Computed values

amorphous SiO₂ with 4.1×10¹⁴ OH/cm², reaction O-H* + Mo(NMe2)4 → O-Mo(NMe2)3* + HNMe2 (Mo(NMe2)4 = tetrakis(dimethylamido)molybdenum) at a full inhibitor layer of acetic acid (bound by AcOH + OH* → C2H3O2* + H2O; 3.4 per nm²), 1.45 nm² supercell, gas pressure 10 Pa | transition-state theory on r2SCAN+rVV10 (remark: not checked against measurements; from a constrained structure, not a true saddle; one patch of a glass that a learned potential made; the slab has a lower form; with estimated vibrations) | common logarithm of the net per-site reaction rate in s⁻¹ at 150 °C, competition from other reactions ignored: -8.8 | common logarithm of the net per-site reaction rate in s⁻¹ at 250 °C, competition from other reactions ignored: -8.1 | common logarithm of the net per-site reaction rate in s⁻¹ at 350 °C, competition from other reactions ignored: -7.5